Simulation summary

Calculations on an O vacancy near the Al2O3/Ga-terminated GaAs(001) interface (0.1 Å into the amorphous Al2O3 from interface 2, the lower cation-terminated (001) face of GaAs against Al2O3, at a site bonded to 1 Al + 2 Ga) with HSE (remark: one site in one model; one charge is only metastable; the glass itself may hold the carrier; this method missed its lab check; includes rebonding) yield a vertical charge transition level above the GaAs VBM (charge -1 → 0) of 0.92 eV, a lattice relaxation energy following the vertical -1 → 0 transition of 0.62 eV and an offset ΔQ of the potential energy minima in the configuration coordinate diagram, 0/-1 of 21.1 amu^½ Å. Calculations on H_i near the interface of In0.5Ga0.5P grown pseudomorphically on GaAs(001) (5.3 Å into In0.5Ga0.5P from interface 1, charge +1 configuration bonded to 1 P, charge -1 configuration bonded to 1 Ga) with HSE (remark: one site in one model; a metastable level; its depth differs with its charge; this method missed its lab check; includes rebonding) yield a vertical charge transition level above the GaAs VBM (charge 0 → -1) of 1.47 eV, a lattice relaxation energy following the vertical 0 → -1 transition of 0.92 eV and an offset ΔQ of the potential energy minima in the configuration coordinate diagram, 0/-1 of 7.0 amu^½ Å.